DFT results

transition-state theory on rev-vdW-DF2//r2SCAN+rVV10 run on bare W(110) surface, reaction [C2H3O2]* + MoOCl4 → Cl* + [C2H3O2]MoOCl3* at a full inhibitor layer of acetic acid (bound by AcOH → C2H3O2* + ½ H2; 7.4 per nm²), 1.48 nm² slab cell, gas phase at 10 Pa (remark: not checked against measurements; each molecule is taken to wait as the bound ion; from a constrained structure, not a true saddle; its electronic state is in doubt; the adsorbed precursor is ionized, so this holds only at about one per cell; the final products' energy is unknown; with estimated vibrations) finished: log10 of the net turnover frequency in s⁻¹ at 250 °C, neglecting competing reactions = -30.3, log10 of the net turnover frequency in s⁻¹ at 400 °C, neglecting competing reactions = -21.1, log10 of the net turnover frequency in s⁻¹ at 550 °C, neglecting competing reactions = -17.0
HSE06 on r2SCAN+rVV10 geometries run on polar o-phase (Pca21) HfO2 (001) film with 6 layers of metal ions and vacuum on both sides, polar axis c, with 1 × (O²⁻ added on the positive face and O²⁻ taken off on the negative face) per 26 Å² cell, faces named by its polarization as cut (remark: not checked against measurements) finished: relative energy of the parent bulk polymorph, referenced to bulk monoclinic P21/c = 72.4 meV per cation
rev-vdW-DF2 run on bare Ru(0001), band of the Ru-O stretch of O bonded to Mo and Ru (the lower in wavenumber of 2 such; one mode per cell) at the reacting site after the step MoO2Cl2 → MoO2Cl* + Cl*, 1.0 nm² cell (remark: such values missed their lab check in r2SCAN+rVV10; the product may have lower forms) finished: wave number (harmonic) = 377 cm-1
r2SCAN ΔSCF on r2SCAN+rVV10 geometries run on clean (001) face of TiSi2 in the C54 structure, surface Ti atom (bonded to 8 Si, and to Co of the adsorbate; level with the adsorbate-free surface's top heavy atom) beside reacted CoCp(CO)2 (split into C5H5Co (on Si and Ti), CO (on Ti) and CO (on Si and Ti)), adsorption density 0.64 nm⁻² (remark: its lab check passed, but had no case like this; the thin slab distorts; the surface is metastable, as it has a lower form; other products may be lower) finished: XPS chemical shift of Ti 2p3/2 from the substrate component = 0.64 eV, initial-state contribution to the Ti 2p3/2 core-level shift relative to the substrate peak = 0.96 eV, Ti 2p3/2 core-level shift from the substrate line (final-state part only) = -0.32 eV
r2SCAN meta-GGA run on iridium in No. 225, substitutional Pb on the Ir site at the maximum of the generalized stacking fault energy (GSFE) curve for 1/6[11-2] slip on the (111) plane (remark: not checked against measurements) finished: segregation energy at the site closest to the fault plane (negative = bound) = -0.466 eV, change in fault energy per 1% of sites, estimated for a dilute random solid solution = -24.3 mJ/m²
HSE06 hybrid DFT run on O-deficient site (V_O) with added N close to the a-SiO2/a-InGaZnO4 interface, 0.7 Å into the a-InGaZnO4 from interface 2 (remark: one site in one model; this method missed its lab check) finished: trap energy ET − EV for the +2/+1 transition, with respect to the a-InGaZnO4 valence band = 1.46 eV
HSE06 on r2SCAN geometries run on amorphous oxide with a metal composition of In:Ga:Zn = 1:1:2, In atom (with a share of the trapped electrons; neighbours O at 2.12, 2.20, 2.35, 2.39 and 2.44 Å; nearest metal In at 2.74 Å; 2.7 Å from the defect) at interstitial H (charge -1; as a hydroxyl; nearest metals Ga at 2.4 Å, In at 2.7 Å, In at 2.8 Å, Zn at 3.0 Å and In at 3.0 Å) (remark: such values missed their lab check, which had only other elements; a learned potential made the glass; it may ionize in a larger cell; metals trap two of the electrons, and in HSE06 such forms are almost never as stable as charge +1; includes a lasting rearrangement of the glass) finished: indium-115 quadrupolar coupling C_Q = -337 MHz, electric-field-gradient (EFG) asymmetry η = 0.65
r2SCAN meta-GGA run on reduced-density amorphous InGaZnO4 (ρ = 5.24 g cm⁻³), Zn atom (neighbours O at 1.88 and 2.19 Å; H at 1.68 Å; nearest metal Ga at 2.54 Å; 1.68 Å from the defect) at an O vacancy holding one H (charge 0; as H on metal; the missing O was bonded to 1 In and 2 Zn; nearest metals Zn at 1.9 Å, In at 2.4 Å, Zn at 2.9 Å, Ga at 3.1 Å and Ga at 3.4 Å) (remark: not checked against measurements; a learned potential made the glass; the structure isn't a minimum in HSE06; the isotropic part lacks core polarization; this form is never the stable one in HSE06) finished: isotropic ⁶⁷Zn hyperfine coupling constant = 330 MHz, smallest-magnitude principal component of the zinc-67 hyperfine interaction = 314 MHz, intermediate-magnitude principal value of the ⁶⁷Zn hyperfine tensor = 318 MHz, largest-magnitude ⁶⁷Zn A-tensor principal component = 357 MHz